| Crystal | Space group | System | Method | Remark | Result |
|---|---|---|---|---|---|
| Ti2CoNiSi2 | R3m | +3% biaxial strain in the (0001) plane, other dimensions held | PET-OMAD-S (machine-learned potential) | - | E_strain 25.65 meV/atom; half-trace of the in-plane stress tensor (compression negative) 8.837 GPa |
| Cl6CsI | R-3, No. 148 | -4.5% biaxial strain in (0001), no Poisson relaxation | PET-MAD-S 1.6 (machine-learned potential) | - | E_strain 10.94 meV/atom; half-trace of the in-plane stress tensor (compression negative) -1.456 GPa |
| NaSrHgBi | F-43m | -4.5% biaxial strain in the (001) plane | PET-MAD-S 1.6 (machine-learned potential) | - | E_strain 22.34 meV/atom; half-trace of the in-plane stress tensor (compression negative) -2.599 GPa |
| NTa | P-62m, No. 189 | uniaxial strain ∥ [1-100]: +3% | r2SCAN | - | E_strain 13.81 meV/atom; uniaxial stress (tension positive) 12.99 GPa |
| CoPt3 | Pm-3m, No. 221 | +1% [001] uniaxial strain, lateral dimensions fixed | MEAM (force field) | - | E_strain 1.405 meV/atom; uniaxial stress (tension positive) 3.109 GPa |
| CoCr8 | I4/mmm, No. 139 | +2.4% [100] uniaxial strain, lateral dimensions fixed | SevenNet-l3i5 (machine-learned potential) | - | E_strain 5.387 meV/atom; uniaxial stress (tension positive) 6.064 GPa |
| CdHgOTe | P-4, No. 81 | biaxial ε∥ = +0.75%, (001) plane | r2SCAN | - | E_strain 0.239 meV/atom; half-trace of the in-plane stress tensor (compression negative) 0.232 GPa |
| Cd6SSeTe8Zn4 | P1, No. 1 | biaxial ε∥ = -0.5%, (001) plane | MACE-MPA-0 (machine-learned potential) | - | E_strain 0.271 meV/atom; half-trace of the in-plane stress tensor (compression negative) -0.272 GPa |
| K2NiF4-type La2NiO4 | - | biaxial ε∥ = +2%, (001) plane | MACE-MPA-0 (machine-learned potential) | - | E_strain 7.126 meV/atom; half-trace of the in-plane stress tensor (compression negative) 4.065 GPa |
| B1 OZn | - | uniaxial strain ∥ [111]: -0.5% | PET-MAD-S 1.6 (machine-learned potential) | - | E_strain 0.182 meV/atom; uniaxial stress (tension positive) -1.207 GPa |
| Mo2Ni | I4/mcm, No. 140 | biaxial ε∥ = +0.8%, (001) plane | PET-OMAD-S (machine-learned potential) | - | E_strain 2.088 meV/atom; half-trace of the in-plane stress tensor (compression negative) 3.031 GPa |
| orthorhombic S2Si | Ibam, No. 72 | uniaxial strain ∥ [001]: +2% | rev-vdW-DF2 | doubtful: it relaxed to a cell whose proportions differ from the given one's by over 8% | E_strain 3.537 meV/atom; uniaxial stress (tension positive) 2.515 GPa |
| Nb3O10V | P1, No. 1 | biaxial ε∥ = +1.6%, (001) plane | r2SCAN | - | E_strain 3.513 meV/atom; half-trace of the in-plane stress tensor (compression negative) 3.307 GPa |
| Ga2SSe | Cm, No. 8 | uniaxial strain ∥ [100]: -2% | rev-vdW-DF2 | doubtful: it relaxed to a cell whose proportions differ from the given one's by over 8% | E_strain 1.671 meV/atom; uniaxial stress (tension positive) -1.215 GPa |
| stannite Cu2S4SiZn | - | +1.6% biaxial strain in (110), no Poisson relaxation | PET-OMat-S (machine-learned potential) | - | E_strain 5.344 meV/atom; half-trace of the in-plane stress tensor (compression negative) 2.808 GPa |
| O2Si | Cc, No. 9 | [010], [001] shear strain component = +1.5% | WC | - | E_strain 0.228 meV/atom; shearing stress 0.341 GPa |